Computed values

r2SCAN on HSE06 geometries gives a Ru interstitial in m-hafnia (charge +1, spin 1/2, about Ci symmetry, nucleus: O with 4 Hf at 2.15 to 2.28 Å, 2.67 Å from the atom with the most spin, mean of 2 alike) a spin-up minus spin-down electron count in the atom's Voronoi cell of 0.063 electrons.
PBEsol with spin–orbit coupling + Landauer transport predicts that the a fault with a vector of about [0.43 -0.36 0.5], which began as the Al-rich antiphase boundary on (2 1 0) with displacement vector 1/2[1 -1 1] in CsCl-type IrAl (remark: the same calculation in r2SCAN missed its lab check on pure metals' clean boundaries; it slid to another displacement vector as it relaxed) has an areal resistance of 5.61 fΩ m², a mean electron reflectivity of 63.6 % and a specific Landauer conductance (per unit area) of 0.1133 ×10¹⁵ S/m².
HSE06 on r2SCAN geometries gives an O atom (bonded to 3 In; 3.20 Å from the defect) at an O vacancy (charge 0; the missing O was bonded to 1 In and 2 Ga; nearest metals Ga at 1.5 Å, Ga at 1.7 Å, In at 2.4 Å, In at 3.2 Å and Ga at 3.6 Å) in non-crystalline InGaZnO<sub>4</sub> formed by cooling at 3 kelvin per picosecond (remark: such values missed their lab check; a learned potential made the glass) an electric quadrupole coupling constant C_Q of the O-17 nucleus of 4.91 MHz.
DD-RSH-CAM gives C on N's site in β-Si3N4 (P63/m) (on the 2c site with 3 Si neighbours at a mean 1.73 Å) (remark: this method missed its lab check) a (0/1+) level relative to the valence band maximum of 1.66 eV, a donor ionization energy (0/1+) of 5.22 eV, an acceptor ionization energy (1-/0) of 3.23 eV and a (1-/0) level's depth below the conduction band minimum of 3.65 eV.
r2SCAN meta-GGA gives a Zn atom (neighbours O at 1.91, 1.94, 2.21 and 2.21 Å; nearest metal Zn at 2.81 Å; 2.09 Å from the defect) at an O vacancy (charge +1; the missing O was bonded to 4 Zn; nearest metals Zn at 2.0 Å, Zn at 2.0 Å, Zn at 2.1 Å, Zn at 2.2 Å and Zn at 2.8 Å) in a-GaZnO (Ga:Zn = 1:5) (remark: not checked against measurements; a learned potential made the glass; it may ionize in a larger cell; the isotropic part lacks core polarization; this form is never the stable one in HSE06) a ⁶⁷Zn isotropic hyperfine parameter A<sub>iso</sub> of 100 MHz, a ⁶⁷Zn hyperfine coupling A<sub>xx</sub> (smallest-magnitude principal value) of 93.0 MHz, an intermediate-magnitude principal value of the ⁶⁷Zn hyperfine tensor of 98.0 MHz and a ⁶⁷Zn hyperfine tensor eigenvalue of greatest magnitude of 108 MHz.
ωB97M-V//ωB97X-D3(BJ) gives gaseous InMePh⁺ (cation of: methyl(phenyl)indium) a lowest-energy spin multiplicity of 1.
transition-state theory on optB88-vdW//r2SCAN+rVV10 predicts that the reaction Hf(OtBu)4 → Hf(OtBu)3* + OtBu* (Hf(OtBu)4 = tetrakis(tert-butoxo)hafnium) at a full inhibitor layer of acetic acid (bound by AcOH → C2H3O2* + ½ H2; 7.6 per nm²) on pristine Ru(0001) (1.57 nm² cell, gas at 10 Pa) (remark: not checked against measurements; a surface atom is drawn up, over an unknown barrier; from a constrained structure, not a true saddle; the inhibitors move aside, over an unknown barrier; with estimated vibrations) has a log10 of the first-order rate constant for reaction of the adsorbed species, in s⁻¹, at 250 °C of -57.1.
ωB97M-V//ωB97X-D3(BJ) predicts that the ionizing electron–Ti(NH<sub>2</sub>)<sub>3</sub> collision in the gas phase that yields the Ti(NH<sub>2</sub>)<sub>2</sub> cation, a neutral NH<sub>2</sub> fragment and 2 free electrons (remark: not checked against measurements) has a 0 K thermochemical threshold energy of 10.39 eV.
rev-vdW-DF2 gives cyclo-C(C)CCHCHCH adsorbed on Ir(111) a net Bader charge of the adsorbate of -0.56 e, a work function change upon adsorption at one adsorbate per 1.03 nm² of -0.69 eV and a largest harmonic frequency of the adsorbed species of 3136 1/cm.
CCSD(T)//ωB97X-D3(BJ) predicts that gas-phase SiH<sub>2</sub>Cl<sub>2</sub> fragmenting into SiH<sub>2</sub>Cl and atomic chlorine (remark: not checked against measurements) has a bond strength (BDE, 0 K) of 4.71 eV.
DFT-LDA gives wurtzite Ga<sub>0.75</sub>Sc<sub>0.25</sub>N:O with 6.25% anion-site substitution and 2.08% of cation sites vacant for charge compensation (stress-free, one quasi-random Ga35Sc12N45O3 cell, single domain) (remark: not checked against measurements) an elastic constant C<sub>11</sub> of 287 GPa, an elastic constant C<sub>12</sub> of 138 GPa, an elastic constant C<sub>13</sub> of 120 GPa, an elastic constant C<sub>33</sub> of 250 GPa and an elastic constant C<sub>44</sub> of 74 GPa.
scalar-relativistic PBE0 gives a pair of neutral N and Y atoms in vacuum (lowest electronic state found, classical scattering by the repulsive part of the potential, by centre-of-mass energy) (remark: not checked against measurements) a diffusion cross section at 100 eV of 2.53 Å², a diffusion cross section at 300 eV of 1.53 Å², a diffusion cross section at 1000 eV of 0.723 Å² and a diffusion cross section at 3000 eV of 0.317 Å².
ωB97X-D3(BJ) predicts that gaseous AgO⁺ (triplet, cation of: silver monoxide) has a ZPE of 0.012 eV and an ω<sub>harm</sub> of 187 1/cm.
scalar-relativistic r2SCAN predicts that an isolated pair of neutral Se and Sn atoms (lowest electronic state found) has an energy gap between the two lowest electronic configurations found at 0.8 Å of 0.50 eV and an energy gap between the two lowest electronic configurations found at 0.9 Å of 0.93 eV.
optB88-vdW//rev-vdW-DF2 predicts that the reaction tmeda* → CH3N(CH3)CH2CHN(CH3)CH3* + H* on Si-terminated NiSi2(111) (tmeda: tetramethylethylenediamine) (remark: not checked against measurements) has a ΔE of reaction with adsorbates at infinite separation of 0.18 eV.
ωB97M-V/SMD//B3LYP-D4 with 12 explicit outer waters predicts that the aqueous equilibrium [Cd(H2O)7]²⁺ + C2H2N3⁻ ⇌ [Cd(C2H2N3)(H2O)5]⁺ + 2 H2O (ligand, in any protonation state: 1,2,4-triazole) (remark: this method missed its lab check; the method's mean absolute error on like measurements is 1.8 log units) has a lg K for complex formation at 25 °C of 5.8 and a standard reaction free energy ΔG° at 25 °C of -33.2 kJ mol⁻¹.
r2SCAN+rVV10 gives TaCl<sub>5</sub> on clean β-Ga<sub>2</sub>O<sub>3</sub>(010) (coverage 0.73 per nm², intact) (remark: not checked against measurements; partly dissociated, with a bond stretched by over 18%; the surface is metastable, as it has a lower form; at best metastable, as a reacted form is lower in r2SCAN+rVV10) a binding energy to the surface (negative if bound) of -3.78 eV.
rev-vdW-DF2 predicts that cyclo[C(CH<sub>2</sub>CH<sub>3</sub>)CH<sub>2</sub>CH<sub>2</sub>CH<sub>2</sub>CH] adsorbed on δ-phase Ni<sub>2</sub>Si(100) with Ni termination (axes b < a < c) (remark: this method missed its lab check) has a ΔE<sub>ads</sub> (negative for stable adsorption) of -1.64 eV and an energy of formation from CH<sub>4</sub>(g) and H<sub>2</sub>(g) of 4.24 eV.
ωB97M-V//r2SCAN+rVV10 predicts that the etch step (*O)2Si(OH)2 + HF(g) + HF(g) → (*O)2SiF(OH) + HF(g) + H2O(g) (HF replacing OH, with a second HF as the proton's relay) on hydroxylated (0001) surface of α-quartz SiO<sub>2</sub> with 9.7 geminal silanol groups nm⁻² (1.44 nm² cell) (remark: not checked against measurements) has a combined adsorption energy of the two reactant molecules before reaction (negative = exothermic) of -0.83 eV, a ΔE (separated reactants → separated products) of -0.09 eV, an E(adsorbed products) − E(separated reactants) of -1.15 eV and an energy required to desorb both product molecules into the gas phase of 1.06 eV.
DFT-LDA gives tetragonal (P42/nmc) HfO2 with Ti on 6.25% of the cation sites (clamped to the polar phase's (111) plane at -2% biaxial strain, in its own lowest orientation, one quasi-random Hf30Ti2O64 cell) (remark: not checked against measurements; the tetragonal cell is distorted, and is tetragonal only on average) a shortest cell edge in the pseudocubic setting of 5.045 Å, an intermediate pseudocubic lattice parameter of 5.050 Å and a largest pseudocubic lattice parameter of 5.180 Å.
HSE06//r2SCAN+rVV10 gives the removal of one surface atom as CF(g) on F-adsorbed diamond(100) (θ = 2.0 F/nm², clean starting surface: 2×1, symmetric dimers) (1.01 nm² cell) (remark: not checked against measurements; an upper bound; r2SCAN+rVV10's magnetism here may be an artefact) a removal energy of the most easily removed site found, with surface species providing any ligands of 8.59 eV.
r2SCAN+rVV10 gives the reaction Si-C + HF → Si-F + H-C of one molecule with one Si-C bond in H-containing amorphous SiOCN (11 at.% H, simulated as Si<sub>40</sub>O<sub>40</sub>N<sub>18</sub>C<sub>10</sub>H<sub>14</sub>) (at one 1.98 Å bond picked for a low product, with the attacked Si bonded to 3 O and 1 C, and the leaving C to 2 H and 2 Si at angles of 101°, 102° and 140° to the bond, before the molecule comes) (remark: the glass is a bond-switching model) a Bader charge on the attacked Si atom of 3.09 e and a net Bader charge on the departing C of -1.33 e.
rev-vdW-DF2 predicts that the elementary step CH<sub>3</sub>CH(CH<sub>3</sub>)CH<sub>3</sub>* + * → CH<sub>3</sub>CH(CH<sub>2</sub>)CH<sub>3</sub>* + H* on RuAl(100) with Al termination (remark: not checked against measurements) has a ΔE of reaction with adsorbates at infinite separation of 0.11 eV.
ωB97M-V//ωB97X-D3(BJ) predicts that the gas-phase dissociation Nb(NEt2)⁺ (rearranged) → Nb⁺ + NEt2 (remark: not checked against measurements; unsure, as CCSD(T) disagrees; an atom's spin-orbit lowering may be too small) has a ΔE of dissociation at 0 K of 4.32 eV.